## CdSe (P63mc, No. 186), Co on Cd's site at the I2 stacking fault on (0001), charge 0
r2SCAN meta-GGA results
magnetic moment of Co (on the site nearest the fault plane): 2.49 μB
magnetic moment of Co (far from the fault): 2.50 μB

## Ti2N (P42/mnm, No. 136), vacancy-mediated Co diffusion, on Ti's site, paired with a vacancy of Ti
optB86b-vdW on r2SCAN geometries results
magnetic moment of Co (at the transition state): 0.0 μB